Calculated properties

compound & symmetry & system & theory & remark & result \\
\hline
tetragonal GaIn6Ca & P4/mmm, tetragonal & point defect B_i^{×}, 32-atom cell, from the pure elements & LDA & doubtful: it includes the strain energy of another functional's geometry & formation enthalpy 1.7 eV \\
trigonal W3TaSe5Te3 & P3m1, trigonal & point defect Vac_Se^{×} (site 2 of 5), 48-atom cell, from the pure elements & r²SCAN & doubtful: it includes the strain energy of another functional's geometry & formation enthalpy 3.6 eV \\
tetragonal Al5Co2Hf & I4/mmm, tetragonal & point defect Pt_Co, 1 in 8 & r²SCAN & - & ΔE_sub -1.1 eV \\
monoclinic Sc6P2As3Sb & C2/m, monoclinic & - & LDA & - & calculated band gap E_g 0.0 eV \\
Au7AgIn6Sn2 & Pmm2 & neutral Au vacancy (site 2 of 5), 32-atom cell, from the pure elements & PBEsol & - & formation enthalpy 0.7 eV \\
tetragonal Ga6IrBa & P4/mmm, tetragonal & point defect K_Ba, 1 in 4 & PBEsol & - & mean density of states in a window of roughly ±0.4 eV centred on E_F 0.390 states/eV per atom \\
MoMn2Al & - & (110) film, about 8 Å thick, with Sn for the outermost Al & PBEsol & - & magnetic moment 0.5 μB per atom \\
monoclinic Ga7Zr3 & C2/m, monoclinic & - & PBEsol & - & mean density of states in a window of roughly ±0.2 eV centred on E_F 0.372 states/eV per atom \\
rhombohedral ZnMnSc6N2 & R32, rhombohedral & - & PBEsol & - & mean density of states in a window of roughly ±0.4 eV centred on E_F 0.885 states/eV per atom; spin polarization ratio near the Fermi energy -21.77 %; maximum spin magnetic moment on a single atom 3.289 μB; energy of mixing ΔE_mix (reference states: Sc3ZnN and Sc3MnN, both in space group R-3c) 13.13 meV atom⁻¹ \\
PoSe3 & Im-3m & - & r²SCAN+SOC & doubtful: it includes the strain energy of another functional's geometry & heat of formation 0.2 eV atom⁻¹ \\
orthorhombic Pt22Al2Rh3 & Fmm2, orthorhombic & middle pair & PBEsol & - & mean density of states in a window of roughly ±0.4 eV centred on E_F 1.149 states/eV per atom; pair interaction energy E_int (negative values indicate attraction) 0.053 eV \\
tetragonal BiSn3Rh4Sr2 & P-4m2, tetragonal & point defect Sn_Rh^{×} (site 2 of 3), 30-atom cell & HLE17 & - & mean density of states in a window of roughly ±0.4 eV centred on E_F 0.570 states/eV per atom \\